{"formula": "intermetallic Sc3Hf2Sn3", "sg": "Cmcm, No. 63", "case": "(001) surface", "xc": "DFT (r2SCAN)", "remark": "on (001), C next to Sc, H to Hf and Sc", "energy of CH4's fragments side by side in r2SCAN [eV]": -0.90}
{"formula": "intermetallic Hf2Rh2In", "sg": "P4/mbm, No. 127", "case": "(110) surface", "xc": "DFT (r2SCAN)", "remark": "on (110), nearest to Hf and Rh", "energy of CH4's fragments side by side in r2SCAN [eV]": -0.88}
{"formula": "TaNbSi", "sg": "Fmmm", "case": "(011) surface", "xc": "DFT (r2SCAN)", "remark": "on (011), C next to Ta, H to Nb and Ta", "energy of CH4's fragments side by side in r2SCAN [eV]": -1.03}
{"formula": "ZnCu2SiTeSe3", "sg": "Cm, No. 8", "case": "(010) surface", "xc": "DFT (r2SCAN)", "remark": "on (010), C next to Cu, H to Cu and Zn", "energy of CH4's fragments side by side in r2SCAN [eV]": 1.21}